{"compound": "BiB3O6 (bismuth triborate)", "space_group": "Pna21, no. 33", "method": "DFT (r2SCAN)", "E_form [eV atom⁻¹]": -2.29}
{"compound": "CoFe2Ir", "space_group": "Fm-3m, no. 225", "method": "DFT (r2SCAN)", "bulk elastic modulus [GPa]": 215}
{"compound": "ordered Mg0.25Cd0.75Sb", "space_group": "Pc, no. 7", "method": "hybrid DFT (HSE06)", "calculated bandgap [eV]": 0.64}
{"compound": "CaO6SiTe", "space_group": "P312, no. 149", "method": "hybrid DFT (HSE06)", "calculated smallest direct band-gap energy E_g,dir [eV]": 5.74}